At the r2SCAN level, F on O's site in bixbyite In2O3 in Ia-3 (charge +1) shows a F displacement from the ideal lattice site of 0.11 Å.